Calculated properties

Q: What does ωB97M-V/C-PCM//B3LYP-D4 give for the cleavage of the Ge–Ge bond in the Ge cluster model GeF$_{3}$-GeH$_{3}$ by aqueous OH⁻ (1 M etchant, 3 more waters treated explicitly, associative channel) (remark: this method missed its lab check; no saddle was found, so a constrained structure stands in for it)?
A: The Gibbs energy of the first transition state relative to the separated reactants (Ge-O forms and H transfer, 25 °C) is 39.3 kJ/mol.